DFT results

crystal	case	method	remark	infrared intensity (per cell, field normal to the surface) [km/mol]
amorphous SiO$_{2}$ surface carrying 4.1 × 10¹⁴ OH/cm²	band of the Hf-N stretch of N bonded to two C and Hf (mixed with the rock of CH3 bonded to C; the higher in wavenumber of 2 such; one mode per cell) at the reacting site before the step O-H* + (O)2Hf(NEtMe)2* → (O)3Hf(NEtMe)* + HNEtMe (earlier: Hf(NEtMe)4 binds at O-H and loses NEtMe as HNEtMe, then the grafted group loses NEtMe as HNEtMe to another O-H), 1.5 nm² supercell	rev-vdW-DF2	not checked against measurements; one small patch, and a learned potential made the glass	0.0